Simulation summary

With r²SCAN, we obtain for Sn-site Cd (site 1 of 2) in Ag₅HgSn₂ (space group Pm, no. 6) (1 in 8) an a-axis lattice constant of 5.332 angstrom, a cell length b of 4.828 angstrom, a c of 6.065 angstrom, a mean dopant–neighbour distance over the 12 closest atoms of 2.993 angstrom and a change in average atomic volume of -0.855 %.
Calculations on C-site B (next to 1 Si and 3 Ti) in TiSiC₂ (space group R3m, no. 160) (1 in 14) with r²SCAN yield an a-axis lattice constant of 3.186 angstrom, a c of 16.19 angstrom, a mean dopant–neighbour distance over the 4 closest atoms of 2.075 angstrom and a change in average atomic volume of 1.111 %.